First-principles data

Ca3Ru4Ge4 [I-43m] was studied in r2SCAN meta-GGA, where its modulus of rigidity equals 47 GPa and its Young's modulus equals 123 GPa.

Within r²SCAN+rVV10, trigonal RhNaSe2 [#164] is found to have a mean atomic volume of 20.1 Å³ per atom.

NiC8O2N6H12S2 [P21/c] was studied in r²SCAN+rVV10, where its formation energy per atom equals -0.09 eV/atom.

A (001)-oriented surface of orthorhombic Fe5Mn24 [#42] was studied in RPBE (remark: relaxed again into space group I-43m, with a volume 17% smaller than its try's), where its energy of oxygen adsorption with the revised Perdew–Burke–Ernzerhof (RPBE) functional equals -1.42 eV, its energy of carbon adsorption with the revised Perdew–Burke–Ernzerhof (RPBE) functional equals 0.98 eV and its DFT-RPBE ΔΔE_ads(C − O) equals 2.39 eV.